Computed values

| crystal | space group | system | functional | mean electron mass by G0W0 [mₑ] |
|---|---|---|---|---|
| tetragonal Ag2InGaSe4 | I-4 | start: r²SCAN, carriers: electrons | G₀W₀@r2SCAN, with spin-orbit coupling where it matters, averaged at 300 K, over all directions | 0.112 |